COTa₂ in P4/mmm was studied in TM (remark: doubtful: the cell and its end members may not have kept one structure), where its ΔE_mix vs. Fm-3m TaC and Fm-3m TaO equals -51.90 meV/atom.